formula & theory & result \\
\hline
Fm-3m MgO(100) on P63/mmc K3P(0001) & r2SCAN+rVV10 & ideal work of separation 0.254 J/m2; minimum interfacial distance 2.87 Å \\
Ba0.5Ca0.5Hf0.25Sn0.75O3/PbTiO3 on Ba0.5Pb0.5TiO3(001) & a dielectric-dependent hybrid+SOC & Ev(Ba0.5Ca0.5Hf0.25Sn0.75O3) - Ev(PbTiO3) -1.79 eV; calculated Eg(Ba0.5Ca0.5Hf0.25Sn0.75O3) 5.34 eV; calculated Eg(PbTiO3) 2.42 eV \\